Simulation summary

Co2AlSi2 (P-3m1), Tl substituting for Al, 1 in 6 by DFT-PBEsol -> electronic density of states near the Fermi level (within about 0.4 eV) 0.344 states/eV per atom
V3WMn4 (Pmmm) by DFT-r2SCAN -> electronic density of states near the Fermi level (within about 0.4 eV) 0.587 states/eV per atom
W$_3$Ta(010) (No. 71), 6.7 Å film by DFT-PBEsol -> work function φ 4.89 eV
Ga$_2$MoTi$_3$ (No. 123) by r2SCAN+SOC -> enthalpy of formation -0.44 eV/atom
Cu$_2$NiCo$_4$ (No. 12) by DFT-HSE06 -> calculated E$_g$ 0.00 eV
AlNaSe$_2$(001) (No. 12), 16.9 Å film by DFT-PBEsol -> surface energy per unit area 0.48 J/m2
NiTi$_5$Sb$_3$ (No. 193), Mg$_{\mathrm{Ti}}$ (8-fold site), 1 in 20 by DFT-r2SCAN -> unit-cell parameter a 8.156 Å, cell length c 5.467 Å, average of the 8 shortest interatomic distances from the doping site 2.878 Å, relative change in mean atomic volume 0.890 %
Ca8PtIn2 (C2/m) by r2SCAN+SOC (remark: doubtful: it includes the strain energy of another functional's geometry) -> enthalpy of formation -0.46 eV/atom
CaBa$_3$Se$_4$ (No. 123), Vac$_{\mathrm{Ba}}^{0}$ (site 1 of 2), 32-atom cell by MS0 (remark: doubtful: the moment doesn't fit the electron count, so bands are partly filled on this k-mesh) -> total magnetization of the cell 1.489 μB, maximum local spin moment 0.161 μB
wolframite NbInO$_4$ by TM -> calculated E$_g$ 3.35 eV
Cu$_2$Pt, (001) slab, about 11 Å thick, with Ag for the outermost Cu by DFT-r2SCAN -> work function φ 4.98 eV
Pd$_2$FeSeS (No. 46) by r2SCAN-L (remark: doubtful: it includes the strain energy of another functional's geometry) -> mixing enthalpy with respect to Ibam FePd$_2$Se$_2$ and Ibam FePd$_2$S$_2$ 5.703 meV atom⁻¹
PdPt$_2$Y (No. 123), Ni$_{\mathrm{Pt}}$, 1 in 16 by DFT-r2SCAN -> electronic density of states near the Fermi level (within about 0.4 eV) 0.679 states/eV per atom
NbScN$_2$(11-20) (No. 194), 6.1 Å film by MACE-MPA-0 (machine-learned potential) -> surface energy per unit area 2.29 J/m2
Ga$_2$Pt$_2$ScCa(11-20) (No. 164), 8.7 Å film by DFT-r2SCAN -> work function φ 3.84 eV
TaKN$_2$ (No. 122) by PET-MAD-S 1.6 (machine-learned potential) (remark: without LO-TO splitting) -> maximum zone-center phonon frequency (no LO-TO splitting) 941 cm⁻¹